First-principles data

An O atom (neighbours Ga at 1.84 Å (which has 4 O), Zn at 1.95 Å (4 O), In at 2.07 Å (5 O)) in amorphous-phase InGaZnO4 (defect-free, melt-quenched sample 2, broadened by 1 eV, energy scale aligned to the experimental peak of ZnO) was studied in r²SCAN with half a core hole (remark: not checked against measurements; a learned potential made the glass), where its peak absorption cross section at the oxygen K edge (1st peak out of 4) equals 0.81 Mb, its absolute height of the 2nd of 4 peaks in the oxygen K-edge absorption spectrum equals 1.14 Mb, its oxygen K-edge X-ray absorption cross section at peak 3 of 4 equals 0.48 Mb and its O K-edge absorption cross section at the 4th of 4 peaks equals 0.54 Mb.